{"formula": "Zr3SnO8", "sg": "I-42m", "xc": "r2SCAN meta-GGA", "remark": "doubtful: the cell and its end members may not have kept one structure", "ZrO2–SnO2 mixing energy (P42/nmc endmembers as reference) [meV/atom]": -10.97}